DFT results

We ran phonons alone in r2SCAN, at 300 K on Al₂CuMg (No. 63) and found that its electron MFP at room temperature from r²SCAN is 21.1 nm.
When Ni₈ScP₂ (No. 12) is calculated with phonons alone in r2SCAN, at 300 K, the electron MFP at room temperature from r²SCAN is 6.8 nm.
We ran phonons alone in r2SCAN, at 300 K on Sc₅Ge₄ (No. 64) and found that its electron MFP at room temperature from r²SCAN is 5.9 nm.
When Al₂CuIr (No. 67) is calculated with phonons alone in r2SCAN, at 300 K, the electron MFP at room temperature from r²SCAN is 58.7 nm.